Crystal; System; Functional; Remark; Result
shorted metal-ferroelectric-metal structure of Pca2_1 Hf0.5Zr0.5O2(001) with O-terminated RuO2(100) as top and bottom electrodes; 8 cation planes thick, ordered alloy, rutile RuO2 strained to fit the film, abrupt single-domain model, polarization counted from cubic fluorite, with 1/2 O removed and 1/2 N added for each outermost cation at its top interface, polarized away from the top interface; r2SCAN+rVV10; "not checked against measurements; an electrode reconstructed"; "zero-field out-of-plane polarisation of the structure at the film centre, referenced to the cubic fluorite phase 44.0 μC/cm²; through-thickness strain in the middle of the film relative to bulk strained to the same in-plane lattice 0.3 %"
ferroelectric o-phase (Pca21) Hf0.5Zr0.5O2 (111) layer between two grounded Ru (0001) contacts; 6 cation planes thick, ordered alloy, hcp Ru strained to fit the film, abrupt single-domain model, polarization counted from cubic fluorite, with Mg in place of all the outermost cations and 1 O removed for each outermost cation at its top interface, polarized away from the top interface; r2SCAN+rVV10; not checked against measurements; "zero-field out-of-plane polarisation of the structure at the film centre, referenced to the cubic fluorite phase 22.8 μC/cm²; dielectric displacement at the film centre 19.8 μC/cm²; through-thickness strain in the middle of the film relative to bulk strained to the same in-plane lattice 0.2 %; average out-of-plane polar displacement of cations relative to anions in the bulk 0.17 Å"
shorted capacitor of tetragonal (P42/nmc) ZrO2 (100) between O-ended RuO2(100) electrodes; 8 cation planes thick, clamped to the polar phase's lattice, pseudocubic indices, fourfold axis in the plane along the polar phase's long axis, rutile RuO2 strained to fit the film, single domain; r2SCAN+rVV10; "not checked against measurements; an electrode reconstructed; an interface reacted"; "zero-field out-of-plane polarisation of the structure at the film centre, referenced to the cubic fluorite phase 0.3 μC/cm²; through-thickness strain in the middle of the film relative to bulk strained to the same in-plane lattice 0.0 %"
a shorted capacitor of polar (Pca21) Hf0.5Zr0.5O2 (001) between Ti-ended TiN(111) electrodes; 8 cation planes thick, ordered alloy, rock-salt TiN strained to fit the film, abrupt single-domain model, polarization counted from cubic fluorite, with Y in place of all the outermost cations and 1/2 O removed for each outermost cation at its top interface, polarized toward the top interface; r2SCAN+rVV10; not checked against measurements; "zero-field out-of-plane polarisation of the structure at the film centre, referenced to the cubic fluorite phase 50.0 μC/cm²; dielectric displacement at the film centre 49.2 μC/cm²; through-thickness strain in the middle of the film relative to bulk strained to the same in-plane lattice 0.2 %; average out-of-plane polar displacement of cations relative to anions in the bulk 0.29 Å"
a shorted capacitor of tetragonal (P4mm) PbZr0.5Ti0.5O3 (001) between Au(001) electrodes; 16 cation planes thick, ending in (Zr,Ti)O2 below and PbO above, ordered alloy, fcc Au strained to fit the film, abrupt single-domain model, polarized toward the top interface; r2SCAN+rVV10; not checked against measurements; "normal component of the zero-field polarisation for the structure at the film's mid-thickness 75.6 μC/cm²; through-thickness strain in the middle of the film relative to bulk strained to the same in-plane lattice -0.9 %; average out-of-plane polar displacement of cations relative to anions in the bulk 0.42 Å"
wurtzite Al0.67Sc0.33N(0001) thin-film capacitor with its top and bottom Pt(111) electrodes shorted together; 8 cation planes, ordered alloy, rarer cation in zigzag chains, fcc Pt strained to fit, abrupt single-domain slab, top electrode terminated by an Al plane in place of its first Pt plane, P pointing toward the top interface; r2SCAN+rVV10; "not checked against measurements; an electrode reconstructed"; "out-of-plane zero-field polarization of the structure at the film center, relative to the layered hexagonal phase 103.9 μC/cm²; dielectric displacement at the film centre 102.7 μC/cm²; through-thickness strain in the middle of the film relative to bulk strained to the same in-plane lattice -0.2 %"
T-phase (P4mm) BaTiO3 (001) layer between two grounded Pt (001) contacts; 17 cation planes thick, ending in BaO, fcc Pt strained to fit the film, abrupt single-domain model, with Ca in place of all the outermost cations at its top interface, polarized away from the top interface, reached by spontaneous reversal from the opposite polarity; r2SCAN+rVV10; not checked against measurements; "normal component of the zero-field polarisation for the structure at the film's mid-thickness 36.3 μC/cm²; dielectric displacement at the film centre 36.6 μC/cm²; through-thickness strain in the middle of the film relative to bulk strained to the same in-plane lattice 0.2 %; average out-of-plane polar displacement of cations relative to anions in the bulk 0.14 Å"
metal-ferroelectric-metal stack of (001)-oriented Pca2_1 Hf0.5Zr0.5O2 and Si-terminated CoSi2(001) at zero bias; 8 cation planes thick, ordered alloy, fluorite-type CoSi2 strained to fit the film, abrupt single-domain model, polarization counted from cubic fluorite, with 1/2 O added for each outermost cation at its top interface, polarized away from the top interface; r2SCAN+rVV10; "not checked against measurements; the electrode is strained by up to 5.1%"; "zero-field out-of-plane polarisation of the structure at the film centre, referenced to the cubic fluorite phase 45.5 μC/cm²; dielectric displacement at the film centre 43.3 μC/cm²; through-thickness strain in the middle of the film relative to bulk strained to the same in-plane lattice 0.2 %"
shorted TaC/Hf0.5Zr0.5O2/TaC ferroelectric capacitor (Pca21 film, all layers (001)-oriented); thickness: 8 cation planes, alloy: ordered, electrodes: TaC (B1) strained to the film, model: abrupt single-domain, P reference: cubic fluorite; r2SCAN+rVV10; "not checked against measurements; the electrode is strained by up to 5.3%"; "zero-field out-of-plane polarisation of the structure at the film centre, referenced to the cubic fluorite phase 40.4 μC/cm²; dielectric displacement at the film centre 36.5 μC/cm²; through-thickness strain in the middle of the film relative to bulk strained to the same in-plane lattice 0.4 %"
a shorted capacitor of wurtzite Zn0.67Mg0.33O (0001) between Hf-ended HfN(111) electrodes; 8 cation planes thick, ordered alloy with zigzag chains of the rarer cation, rock-salt HfN strained to fit the film, single domain; r2SCAN+rVV10; "not checked against measurements; an interface reacted; carriers spilled into the film in r2SCAN+rVV10, so barriers and fields reflect a pinned band edge, not the interface"; "out-of-plane zero-field polarization of the structure at the film center, relative to the layered hexagonal phase 79.4 μC/cm²; dielectric displacement at the film centre 77.5 μC/cm²"
short-circuited Ir(111)/Hf0.5Zr0.5O2(111)/Ir(111) capacitor with the film in the ferroelectric Pca2_1 phase; monodomain ordered-alloy ferroelectric 10 cation layers thick, fcc Ir constrained to its in-plane lattice, abrupt interfaces, polarization with respect to Fm-3m fluorite; r2SCAN+rVV10; not checked against measurements; "zero-field out-of-plane polarisation of the structure at the film centre, referenced to the cubic fluorite phase 33.0 μC/cm²; dielectric displacement at the film centre 33.3 μC/cm²; through-thickness strain in the middle of the film relative to bulk strained to the same in-plane lattice 0.0 %; average out-of-plane polar displacement of cations relative to anions in the bulk 0.17 Å"